1. diamond cubic elemental silicon (space group Fd-3m, #227), complex of a substitutional arsenic impurity and an interstitial carbon atom, charge +1, atom: As with 4 Si at 2.39 to 2.42 Å, part of the defect: r2SCAN ΔSCF (remark: such values missed their lab check; one k-point can split like atoms by about 0.3 eV) As 3d core-level binding energy shift relative to substitutional As on the Si site in charge state +1 -0.27 eV, initial-state term of ΔE_B(As 3d) (reference: As on the Si site, defect charge +1) -0.26 eV, final-state relaxation contribution to the As 3d BE shift (reference: As on the Si sublattice at charge +1) -0.01 eV
2. bare (110)-oriented molybdenum surface, surface Mo atom (bonded to 10 Mo, and to O and C of the adsorbate; 0.1 Å above the adsorbate-free surface's top heavy atom; one of 3 alike) beside intact adsorbed Mo(CO)6, coverage 0.89 per nm²: PBEsol ΔSCF on r2SCAN+rVV10 geometries (remark: its lab check passed, but had no case like this; partly dissociated, with a bond stretched by over 18%) Mo 3d5/2 XPS peak position on a Fermi-referenced binding-energy scale calibrated with one measured line 227.94 eV, Mo 3d5/2 core-level shift with respect to the substrate line 0.04 eV
3. the gas-phase reaction ZnMe(NC4H8) → ZnMe + NC4H8, NC4H8: pyrrolidino: a collision-limit estimate on CCSD(T)//PBE0-D3(BJ) (remark: not checked against measurements) upper-bound log10 k(p→∞) at 200 °C, with k in s⁻¹ -15.5, upper-bound log10 k(p→∞) at 300 °C, with k in s⁻¹ -9.6, upper-bound log10 k(p→∞) at 400 °C, with k in s⁻¹ -5.4
4. gas-phase dissociative electron attachment e⁻ + Si(CH2Ph)F3 → SiF3 + CH2Ph⁻: ωB97M-V//ωB97X-D3(BJ) (remark: not checked against measurements) minimum energy thermochemically required for the reaction at 0 K 2.96 eV
5. gaseous SbH2Ph⁻, doublet, anion of: dihydrido(phenyl)antimony: ωB97X-D3(BJ) (remark: the ion is at best metastable) max. Hirshfeld spin on one terminal H atom at the central Sb 0.15, Hirshfeld spin population on the phenyl ligand 0.26
6. the reaction Al(N(CH3)2)(Cp)* → Al(N(CH3)2)* + (Cp)* on Al-terminated γ-TiAl(110): rev-vdW-DF2 Al-C bond length in the transition state (breaking bond) 3.32 Å, magnitude of the imaginary vibrational wavenumber at the saddle point, slab kept rigid 26 1/cm, net QTAIM charge on the adsorbate in the transition state -0.95 e, ZPE correction to the forward barrier -0.04 eV
7. AlMe2(OiPr) adsorbed on bare Ni(111), coverage 1.20 per nm², intact: rev-vdW-DF2 (remark: at best metastable, as a reacted form is lower in r2SCAN+rVV10) shortest bond from adsorbate Al to surface Ni 2.34 Å
8. junction with 2 atomic layers of bcc Ta(110) sandwiched between two bcc Mo(110) electrodes, listed from the bottom up, strained by up to 3.1%, close-packed rows parallel: DFT (r2SCAN) (remark: an idealized interface) interlayer spacing at the bottom Mo/Ta interface 2.27 Å, minimum Mo–Ta separation between Ta and the underlying Mo 2.78 Å
9. amorphous In-Ga-Zn oxide (In:Ga:Zn = 5:1:6), H atom (of a hydroxyl; nearest O at 0.971 and 2.73 Å; its O has Zn at 1.99 Å (which has 4 O), Zn at 2.08 Å (4 O), In at 2.35 Å (6 O)) at interstitial H (charge -1; as a hydroxyl; nearest metals Zn at 2.4 Å, Zn at 2.5 Å, In at 2.7 Å, Zn at 2.9 Å and Zn at 3.3 Å): HSE06 on r2SCAN geometries (remark: such values missed their lab check, which had only other elements; a learned potential made the glass; it may ionize in a larger cell; metals trap two of the electrons, and in HSE06 such forms are almost never as stable as charge +1) quadrupolar coupling C_Q(²H) 0.290 MHz, electric-field-gradient (EFG) asymmetry η 0.01
10. oxygen vacancy occupied by two hydrogen atoms in low-density amorphous InGaZnO4 (5.53 g/cm³): DFT (r2SCAN) (remark: a learned potential made the glass; not checked against measurements) standard deviation over sites of the lowest single-hop migration barrier for H moving between metal atoms, charge state 0 0.43 eV, site-to-site standard deviation of the minimum single-hop activation energy for 2 M–H → H2 (q = 0) 0.36 eV, std. dev. over sites of the min. single-hop barrier height, 2 H on metals → H on metal + OH, q = 0 0.67 eV
11. bare (111)-oriented rhodium surface, Cl atom (bonded to Nb, and to 2 Rh of the surface; one of 2 alike) of intact adsorbed NbCl5, coverage 1.01 per nm²: PBEsol ΔSCF on r2SCAN+rVV10 geometries (remark: not checked against measurements; at best metastable, as a reacted form is lower) Cl 2p3/2 core-electron binding energy (CEBE) shift vs. isolated NbCl5 (Cl attached to Nb, 2.32 Å from the adjacent heavy atom), with the work function of the surface without adsorbate added -1.46 eV
12. H-containing amorphous SiOCN (11 at.% H, simulated as Si40O40N18C10H14), reaction Si-C + H2 → Si-H + H-C of one molecule with one Si-C bond, at one 1.93 Å bond picked as typical, with the attacked Si bonded to 1 O, 1 N and 2 C, and the leaving C to 4 Si at angles of 102°, 107° and 113° to the bond: transition-state theory on r2SCAN+rVV10 (remark: not checked against measurements; the glass is a bond-switching model; other bonds change too; no tunnelling or back reaction) log10 of the pre-exponential factor in s⁻¹ at 25 °C, including the zero-point contribution 13.8, base-10 logarithm of the unimolecular rate constant in s⁻¹ for reaction of the pre-reactive complex at 400 °C 6.0, log10 of the reaction rate per bond in s⁻¹ at 400 °C, in equilibrium with the gas at 1 bar -15.1, log10 of the pre-exponential factor in s⁻¹ at 400 °C, including the zero-point contribution 13.3, base-10 logarithm of the unimolecular rate constant in s⁻¹ for reaction of the pre-reactive complex at 900 °C 8.9, log10 of the reaction rate per bond in s⁻¹ at 900 °C, in equilibrium with the gas at 1 bar -6.0
13. HfO2:N in the monoclinic P21/c phase, N on 3.12% of the anion sublattice, compensating V_O on 1.56% of sites, clamped to the polar phase's (111) plane at -2% biaxial strain, in its own lowest orientation, Hf32O61N2 cell: r2SCAN+rVV10 (remark: not checked against measurements; the monoclinic phase is strongly distorted) smallest of the three pseudocubic lattice parameters 5.028 Å, intermediate axis length of the pseudocubic unit cell 5.136 Å, longest pseudocubic axis 5.328 Å
14. gas-phase ligand exchange between Al(CH3)2Cl and SiH2Cl2 to form Al(CH3)Cl2 and SiH2ClCH3: transition-state theory with Eckart tunneling on r2SCAN-D4//ωB97X-D3(BJ) (remark: not checked against measurements) log10 k at 100 °C (high-pressure limit, k in cm³ molecule⁻¹ s⁻¹) -25.2, log10 k at 200 °C (high-pressure limit, k in cm³ molecule⁻¹ s⁻¹) -23.2, log10 k at 300 °C (high-pressure limit, k in cm³ molecule⁻¹ s⁻¹) -21.8, log10 k at 400 °C (high-pressure limit, k in cm³ molecule⁻¹ s⁻¹) -20.7
15. the gas-phase reaction SiH2Et2 → SiHEt2 + H: r2SCAN-D4//PBE0-D3(BJ) bond strength as the dissociation enthalpy at T = 298 K 371.7 kJ mol⁻¹
16. fluorinated MgO(111), with 13.1 bridging F per nm², recoil ejection of F from the surface, kick along the outward normal to the F atom, which has 3 F-Mg bonds to the surface and is outermost, 0.91 nm² cell at 0 K: RPBE on r2SCAN geometries (remark: not checked against measurements) energy required to fully detach neutral F without re-optimisation of any atomic positions 7.39 eV
17. single Pt_Al defect in the first atomic layer of IrAl(110) (Al/Ir termination): RPBE on rescaled rev-vdW-DF2 geometries (remark: the same calculation in rev-vdW-DF2 missed its lab check on pure metals) E_sub (Pt replacing Al, solid Pt and Al as references) 2.04 eV, segregation energy ΔE_seg referenced to a like site 4.4 Å beneath the surface (negative values favour this site) -1.30 eV
18. reaction Co(tmeda)* → Co* + tmeda* on Si-terminated CoSi2(111), tmeda: tetramethylethylenediamine: rev-vdW-DF2 (remark: this method missed its lab check) forward activation barrier from the adsorbed reactant 0.61 eV
19. cyclo[C(CHCH3)CHCHCHCH](ads) → cyclo[C(CHCH2)CHCHCHCH](ads) + H(ads) over Al-terminated RuAl (100): optB88-vdW//rev-vdW-DF2 (remark: not checked against measurements) ΔE_r (each adsorbed species calculated separately) 0.41 eV
20. reaction RuH(PF3)3(g) → Ru(PF3)3(g) + H(g): r2SCAN-D4//ωB97X-D3(BJ) (remark: not checked against measurements; a ground state's spin is unsure) bond dissociation energy at 0 K 2.81 eV
21. α-cristobalite SiO2 cut along the (101) plane and hydroxylated to 4.9 Q³ Si–OH groups per nm², etch step (*O)3Si(OH) + H2O(g) + NH3(g) → (*O)2Si(OH)2 + *OH + NH3(g) (H2O breaking the Si-O back bond, with NH3 as the proton's relay), 1.63 nm² cell: HSE06-D3(BJ)//r2SCAN+rVV10 with a ωB97M-V cluster correction (remark: r2SCAN+rVV10 missed its lab check on barriers) E_act (adsorbed reactants → TS) 1.14 eV, saddle-point energy relative to the separated-reactant asymptote -0.09 eV, energy barrier for the back reaction from the adsorbed product complex 0.24 eV
22. gas-phase dissociation InMe(SMe)⁺ → In(SMe) + CH3⁺: ωB97M-V//ωB97X-D3(BJ) (remark: not checked against measurements) dissociation energy (T = 0 K) 4.32 eV
23. InGaZnO4:Ti (R3m, 25% substitution on the In site, [Ti] = 3.1×10²¹ cm⁻³), crystal with Ga and Zn in separate layers, periodic array of neutral dopants, at the undoped r2SCAN lattice, no spin-orbit coupling: LAK on r2SCAN geometries (remark: not checked against measurements; dopant states pin the Fermi level, so the carrier count is an estimate) Fermi level position above the CBM 0.603 eV
24. P21/c Hf0.5Zr0.5O2 with 6.25% of the cations replaced by Ge, clamped to the polar phase's (111) plane at +1% biaxial strain, in its own lowest orientation, one quasi-random Hf15Zr15Ge2O64 cell: r2SCAN+rVV10 (remark: the monoclinic phase is strongly distorted) average Bader charge per Ge atom 2.51 e, average Bader charge per Hf atom 2.73 e, average Bader charge per Zr atom 2.69 e, average Bader charge per O atom -1.35 e